Computed values

Within r²SCAN on HSE06 geometries, a N self-interstitial paired with Fe on the Ga site in wurtzite gallium mononitride [P6<sub>3</sub>mc] (charge +1, spin 5/2, about C1 symmetry, nucleus: Ga with 4 N at 1.89 to 1.91 Å, 3.63 Å from the atom with the most spin) (remark: a state with opposed spins is lower; not HSE06's ground state) is found to have a ⁶⁹Ga quadrupolar coupling constant C<sub>Q</sub> of 43.7 MHz and a Voronoi atomic spin population ρ of -0.009 electrons.